DFT results

At the r2SCAN+rVV10 level, polar orthorhombic (Pca21) Hf0.5Zr0.5O2 with Sc on 6.25% of the cation sites and compensating vacancies on 1.56% of the O sites (clamped to the polar phase's (111) plane at +1% biaxial strain, in its own lowest orientation, one quasi-random Hf15Zr15Sc2O63 cell) shows an effective coordination number of scandium of 6.1, a mean interatomic distance from Sc to its bonded neighbors of 2.141 angstrom, an effective coordination number of hafnium of 6.7, a mean interatomic distance from Hf to its bonded neighbors of 2.135 angstrom, an effective coordination number of zirconium of 6.6 and a mean interatomic distance from Zr to its bonded neighbors of 2.147 angstrom. According to r2SCAN+rVV10, polar orthorhombic (Pca21) ZrO2 with Sc on 6.25% of the cation sites and compensating vacancies on 1.56% of the O sites (clamped to the polar phase's (111) plane at 0% biaxial strain, in its own lowest orientation, one quasi-random Zr30Sc2O63 cell) has an effective coordination number of scandium of 6.2, a mean interatomic distance from Sc to its bonded neighbors of 2.138 angstrom, an effective coordination number of zirconium of 6.7, a mean interatomic distance from Zr to its bonded neighbors of 2.143 angstrom, an effective coordination number of oxygen of 3.4 and a mean interatomic distance from O to its bonded neighbors of 2.142 angstrom. At the r2SCAN+rVV10 level, polar orthorhombic (Pca21) ZrO2 with Sc on 18.8% of the cation sites and compensating vacancies on 4.69% of the O sites (cell and ions relaxed to zero stress, single Zr26Sc6O61 SQS cell) (remark: a more distorted form of the stress-free polar phase is lower) shows an effective coordination number of scandium of 6.0, a mean interatomic distance from Sc to its bonded neighbors of 2.120 angstrom, an effective coordination number of zirconium of 6.6, a mean interatomic distance from Zr to its bonded neighbors of 2.142 angstrom, an effective coordination number of oxygen of 3.4 and a mean interatomic distance from O to its bonded neighbors of 2.139 angstrom. At the r2SCAN+rVV10 level, scandium-doped tetragonal HfO2 (space group P42/nmc) with Sc on 18.8% of its cation sites and compensating vacancies on 4.69% of its O sites (cell and ions relaxed to zero stress, single Hf26Sc6O61 SQS cell) (remark: the tetragonal cell is distorted, and is tetragonal only on average; nearer to cubic than to tetragonal) shows an effective coordination number of scandium of 6.4, a mean interatomic distance from Sc to its bonded neighbors of 2.156 angstrom, an effective coordination number of hafnium of 6.8, a mean interatomic distance from Hf to its bonded neighbors of 2.133 angstrom, an effective coordination number of oxygen of 3.6 and a mean interatomic distance from O to its bonded neighbors of 2.140 angstrom. At the r2SCAN+rVV10 level, polar orthorhombic (Pca21) Hf0.5Zr0.5O2 with Sc on 18.8% of the cation sites and compensating vacancies on 4.69% of the O sites (cell and ions relaxed to zero stress, single Hf13Zr13Sc6O61 SQS cell) (remark: the polar phase is strongly distorted; a more distorted form of the stress-free polar phase is lower) shows an effective coordination number of scandium of 6.3, a mean interatomic distance from Sc to its bonded neighbors of 2.144 angstrom, an effective coordination number of hafnium of 6.5, a mean interatomic distance from Hf to its bonded neighbors of 2.122 angstrom, an effective coordination number of zirconium of 6.6 and a mean interatomic distance from Zr to its bonded neighbors of 2.140 angstrom. According to r2SCAN+rVV10, polar orthorhombic (Pca21) HfO2 with Sc on 12.5% of the cation sites and compensating vacancies on 3.12% of the O sites ((111) film, +2% biaxial strain, one Hf28Sc4O62 SQS) has an effective coordination number of scandium of 6.0, a mean interatomic distance from Sc to its bonded neighbors of 2.139 angstrom, an effective coordination number of hafnium of 6.5, a mean interatomic distance from Hf to its bonded neighbors of 2.132 angstrom, an effective coordination number of oxygen of 3.4 and a mean interatomic distance from O to its bonded neighbors of 2.133 angstrom. According to r2SCAN+rVV10, tetragonal (P42/nmc) Hf0.5Zr0.5O2 with Sc on 12.5% of the cation sites and compensating vacancies on 3.12% of the O sites (clamped to the polar phase's (001) plane at 0% biaxial strain, in its own lowest orientation, one quasi-random Hf14Zr14Sc4O62 cell) has an effective coordination number of scandium of 6.1, a mean interatomic distance from Sc to its bonded neighbors of 2.142 angstrom, an effective coordination number of hafnium of 6.6, a mean interatomic distance from Hf to its bonded neighbors of 2.138 angstrom, an effective coordination number of zirconium of 6.5 and a mean interatomic distance from Zr to its bonded neighbors of 2.150 angstrom. At the r2SCAN+rVV10 level, monoclinic (P21/c) ZrO2 with Sc on 12.5% of the cation sites and Nb on 12.5% of the cation sites (stress-free, one quasi-random Zr24Sc4Nb4O64 cell) shows an effective coordination number of scandium of 6.4, a mean interatomic distance from Sc to its bonded neighbors of 2.144 angstrom, an effective coordination number of zirconium of 6.7, a mean interatomic distance from Zr to its bonded neighbors of 2.137 angstrom, an effective coordination number of niobium of 6.4 and a mean interatomic distance from Nb to its bonded neighbors of 2.040 angstrom.